Compound & System & Functional & Principal ¹³C hyperfine value (smallest in size) [MHz] & Principal ¹³C hyperfine value (middle in size) [MHz] & Principal ¹³C hyperfine value (largest in size) [MHz] & Core-polarization part of the isotropic ¹³C hyperfine coupling [MHz] \\
\hline
diamond (carbon) & N$_\text{C}$-Al$_\text{C}$ complex, charge -1, spin 1/2, about Cs symmetry, nucleus: C with 4 C at 1.49 to 1.55 Å, 1.49 Å from the atom with the most spin, mean of 2 alike & HSE06 & -23.6 & -26.0 & -26.9 & 3.12 \\